First-principles data

According to r²SCAN+rVV10, Pu2BrCl4 (No. 166) has a heat of formation of -2.33 eV per atom. According to r²SCAN+U, Sr7CaCo4Fe4O24 (R3m) has a heat of formation of -2.04 eV per atom.